amorphous SiOCN with 11% H (modelled as Si40O40N18C10H14), reaction Si-C + HF → Si-F + H-C of one molecule with one Si-C bond, at one 1.88 Å bond picked as typical, with the attacked Si bonded to 2 O, 1 N and 1 C, and the leaving C to 2 H and 2 Si at angles of 106°, 106° and 129° to the bond; rev-vdW-DF2 on r2SCAN+rVV10 geometries (remark: the same calculation in r2SCAN+rVV10 missed its lab check on reaction energies; the glass is a bond-switching model); energy of reaction from the separated gas molecule and glass, negative when energetically favored -0.14 eV
bare TiN(100), reaction MoOF4 → MoOF3* + F*, 1.16 nm² cell; optB88-vdW//r2SCAN+rVV10 (remark: not checked against measurements); reaction energy from the separated reactants to the adsorbed products -4.87 eV
amorphous Si₃N₄, surface groups: 4.3 NH₂/nm² + 4.3 NH/nm², reaction [C2H3O2]* + Mo(cht)(CO)3 → [C2H3O2]Mo(cht)(CO)2* + CO (Mo(cht)(CO)3 = tricarbonyl(cycloheptatriene)molybdenum) at a full inhibitor layer of acetic acid (bound by AcOH + NH2* → C2H3O2* + NH3; 4.3 per nm²), simulation cell cross-section 1.16 nm²; optB88-vdW//r2SCAN+rVV10 (remark: not checked against measurements; its edge-sharing tetrahedra may be unusually reactive; one patch of a glass that a learned potential made; the slab has a lower form); reaction energy from the separated reactants to the adsorbed products 0.37 eV; E(separated products) − E(separated reactants) 0.60 eV
the reaction CH3NCH2* → CH3NCH* + H* on Co/Si-terminated CoSi(100); optB88-vdW//rev-vdW-DF2 (remark: not checked against measurements); energy of reaction with all species adsorbed separately 0.32 eV
the reaction SiH2N(C(CH3)(NCH3))(CH3)* → Me-amd* + SiH2* on Ni/Si-terminated NiSi(111), Me-amd: N,N'-dimethylacetamidinate; r2SCAN+rVV10//rev-vdW-DF2 (remark: not checked against measurements); energy of reaction with all species adsorbed separately -0.12 eV
bare Ru(0001) surface, reaction AlEt3 → AlC4H9* + C2H5* + H* (in which further bonds part too; AlEt3 = triethylaluminium), simulation cell cross-section 1.01 nm²; optB88-vdW//r2SCAN+rVV10 (remark: not checked against measurements); reaction energy from the separated reactants to the adsorbed products -2.82 eV
Si(111) capped by a monolayer of Cl, one on each topmost Si, etch step (*Si)SiCl3 + *Si-Cl → *Si-*Si + SiCl4(g), where the two that stay were already bonded before the step (SiCl4 leaving, with a neighbour's Cl; once the site has reacted with 2 HCl), 1.15 nm^2 surface supercell; r2SCAN+rVV10 (remark: this method missed its lab check on desorption; includes the strain of a crowded layer); E_rxn to the isolated products 0.02 eV
OH-terminated amorphous SiO₂ (4.1 OH nm⁻²), reaction OH* + CF3COOH → O2CCF3* + H2O, simulation cell cross-section 1.45 nm²; ωB97M-V//r2SCAN+rVV10 with a CCSD(T) cluster correction (remark: not checked against measurements; one patch of a glass that a learned potential made; the slab has a lower form); reaction energy from the separated reactants to the adsorbed products -0.52 eV; E(separated products) − E(separated reactants) 0.06 eV; desorption energy of the gaseous by-product 0.58 eV
breakdown of CCHCC already adsorbed on iridium (211) into CHC* and C2*; RPBE//rev-vdW-DF2 (remark: not checked against measurements); energy of reaction with all species adsorbed separately -0.86 eV
chlorine loss from adsorbed SiH₂Cl₂ (SiH₂Cl₂* → SiH₂Cl* + Cl*) on the Si-terminated C54-TiSi₂(111) slab carrying 3.7 preadsorbed N(CH₃)₂/nm², cell cross-section 1.36 nm^2; optB88-vdW//rev-vdW-DF2 (remark: not checked against measurements; an adsorbed state may be short-lived; it may split as it lands; the layer rearranges into a higher form than its reference, and a lower one may exist); energy of reaction with all species adsorbed separately -0.10 eV
otherwise bare Si(001)-2×1 with one Sn atom in the nearest like top site that isn't bonded to the site, reaction Cl* + H* → HCl(g) (recombinative desorption) at the two atoms of one dimer (Si-Cl and Si-H), periodic surface cell, 2.36 nm²; RPBE//r2SCAN+rVV10 (remark: not checked against measurements); reaction energy ΔE_r to the isolated products 2.27 eV
Al(C₂H₅)Cl₂(a) → Al(C₂H₅)Cl(a) + Cl(a) on the Al-terminated (001) face of θ-CuAl₂; optB88-vdW//rev-vdW-DF2 (remark: this method puts whole depositions too far uphill); energy of reaction with all species adsorbed separately 0.02 eV
CHCHCHCHC(ads) → CHCHCHC(ads) + CH(ads) on mixed-terminated (Al/Rh) RhAl(110); optB88-vdW//rev-vdW-DF2 (remark: not checked against measurements); energy of reaction with all species adsorbed separately 0.64 eV
elementary step CH₃OH* + O* → CH₃O* + OH* on Mo(111); optB88-vdW//rev-vdW-DF2 (remark: not checked against measurements); energy of reaction with all species adsorbed separately -0.56 eV
CH₂CH₂I* → CH₂ICH* + H* on W(110); rev-vdW-DF2 (remark: not checked against measurements); energy of reaction with all species adsorbed separately -0.26 eV
the reaction SiO* → O* + Si* on Al/Co-terminated CoAl(110); r2SCAN+rVV10//rev-vdW-DF2 (remark: not checked against measurements; the slab's lower magnetic state isn't used); energy of reaction with all species adsorbed separately -0.12 eV